orthorhombic YIn$_3$AlN$_5$ (space group Imm2); mTASK; m$_h$* (harmonic average over directions): 0.630 m₀
rhombohedral NaBe$_2$Zn$_2$P$_3$ (space group R3m), R3m order with 67% unlike pairs; r2SCAN; m$_h$* (harmonic average over directions): 0.327 m₀; optical transition energy (median): 4.729 eV; total energy with respect to the R$\bar{3}$m configuration with 67% unlike-atom pairs: -30.57 meV atom⁻¹
orthorhombic CsAgPdSe$_2$ (space group Imm2); TASK; m$_h$* (harmonic average over directions): 0.941 m₀
monoclinic Ba$_2$SnTe$_3$ (space group C2/c); r2SCAN (remark: doubtful); m$_h$* (harmonic average over directions): 1.311 m₀
monoclinic Nb$_3$VO$_{10}$ (space group Pm); r2SCAN; m$_h$* (harmonic average over directions): 2.142 m₀
brownmillerite Sr2In2O5 (space group Ima2); r2SCAN (remark: doubtful); m$_h$* (harmonic average over directions): 0.746 m₀
monoclinic AuAsSe$_4$ (space group C2/c); r2SCAN (remark: doubtful); m$_h$* (harmonic average over directions): 0.836 m₀
C4H10N4O2 (space group P-1), at 2 GPa; r²SCAN+rVV10 (remark: doubtful); m$_h$* (harmonic average over directions): 4.986 m₀
monoclinic GeSi$_5$ (space group P2/c), +3% biaxial strain in the (001) plane; r2SCAN (remark: doubtful: the gap is so narrow that the bands may be inverted); m$_h$* (harmonic average over directions): 0.190 m₀
Al₄ZrGeS₁₀ (space group Amm2, #38); r2SCAN; m$_h$* (harmonic average over directions): 0.559 m₀
orthorhombic CdZnSnO$_4$ (space group Pmma), -3% uniaxial strain along [001], other dimensions held; optB88-vdW (remark: doubtful); m$_h$* (harmonic average over directions): 3.175 m₀
SrPtCl6 (space group R-3m), on the lattice of SrPtBr6; r²SCAN+D3(BJ) (remark: doubtful); m$_h$* (harmonic average over directions): 4.304 m₀
triclinic C$_{20}$H$_{24}$N$_4$O$_{10}$ (space group P$\bar{1}$), at 1.5 GPa; r²SCAN+D3(BJ) (remark: doubtful: the cell isn't fully relaxed); m$_h$* (harmonic average over directions): 3.967 m₀
monoclinic AgZnAlSe$_3$ (space group Cm), Cm order with 57% unlike pairs; r2SCAN; m$_h$* (harmonic average over directions): 0.948 m₀; total energy with respect to the Cm configuration with 71% unlike-atom pairs: 11.21 meV atom⁻¹
triclinic C$_7$H$_5$NO$_5$ (space group P$\bar{1}$), +1.6% biaxial strain in the (100) plane; r²SCAN+rVV10; m$_h$* (harmonic average over directions): 2.611 m₀; strain-induced change in total energy: 0.312 meV atom⁻¹; average in-plane stress (tensile positive): 0.331 GPa
monoclinic C$_{12}$H$_{28}$NiP$_2$Se$_4$ (space group P2$_1$/c), at 4.5 GPa; HSE06 (remark: doubtful); m$_h$* (harmonic average over directions): 4.776 m₀
monoclinic C$_4$H$_5$ClN$_2$O$_4$ (space group P2$_1$/c), at 6 GPa; r²SCAN+rVV10 (remark: doubtful); m$_h$* (harmonic average over directions): 4.551 m₀
cubic calcium metasilicate perovskite (space group Pm$\bar{3}$m), -2.25% biaxial strain in the (001) plane; PBEsol (remark: doubtful); m$_h$* (harmonic average over directions): 0.879 m₀
trigonal TiSn$_2$SSe$_5$ (space group P3m1), on the lattice of HfSn2SSe5; LDA (remark: doubtful: the gap is so narrow that the bands may be inverted); m$_h$* (harmonic average over directions): 0.832 m₀
trigonal ordered PbI$_{1.5}$Br$_{0.5}$ (space group P$\bar{3}$m1), on the lattice of Ba2I3Br; r2SCAN (remark: doubtful); m$_h$* (harmonic average over directions): 1.312 m₀
C10H9BrClNO2 (space group P21); rVV10 (remark: doubtful); m$_h$* (harmonic average over directions): 3.584 m₀
CdTlN3O6 (space group R3); PBEsol (remark: doubtful); m$_h$* (harmonic average over directions): 1.452 m₀
tetragonal silver indium selenide (space group P4$_2$/m); AM05; m$_h$* (harmonic average over directions): 0.867 m₀; arithmetic mean of the Voigt and Reuss shear moduli: 3.48 GPa; Young's modulus (Voigt–Reuss–Hill average): 8.80 GPa; elastic modulus C$_{11}$: 8.89 GPa; elastic modulus C$_{12}$: 1.36 GPa
KScTe2 (space group P63/mmc); r2SCAN; m$_h$* (harmonic average over directions): 0.352 m₀; arithmetic mean of the Voigt and Reuss shear moduli: 20.00 GPa; Young's modulus (Voigt–Reuss–Hill average): 49.90 GPa; elastic modulus C$_{11}$: 61.62 GPa; elastic modulus C$_{12}$: 20.94 GPa
tetragonal ordered In$_2$CS$_{0.5}$Se$_{0.5}$ (space group I$\bar{4}$); optB88-vdW; m$_h$* (harmonic average over directions): 0.087 m₀
Cu2ZnSiS4 (space group Pc); r2SCAN (remark: doubtful); m$_h$* (harmonic average over directions): 0.848 m₀
monoclinic lead aluminate (space group P2$_1$/m); AM05; m$_h$* (harmonic average over directions): 0.833 m₀
trigonal magnesium niobate (space group P$\bar{3}$1m), on the lattice of MgV2O6; PBEsol (remark: doubtful: two programs disagree under PBEsol); m$_h$* (harmonic average over directions): 1.831 m₀
triclinic FeSeSN$_3$Cl$_2$ (space group P$\bar{1}$); r²SCAN+rVV10 (remark: doubtful); m$_h$* (harmonic average over directions): 2.752 m₀
cubic NaCdF$_3$ (space group Pm$\bar{3}$m); PBEsol+D3(BJ) (remark: doubtful); m$_h$* (harmonic average over directions): 0.933 m₀
CF5NS2 (space group P-1), +1% biaxial strain in the (100) plane; HSE06+D3 (remark: doubtful); m$_h$* (harmonic average over directions): 6.842 m₀
trigonal HfZr$_2$SSe$_5$ (space group P3m1); rev-vdW-DF2 (remark: doubtful: the gap is so narrow that the bands may be inverted); m$_h$* (harmonic average over directions): 0.252 m₀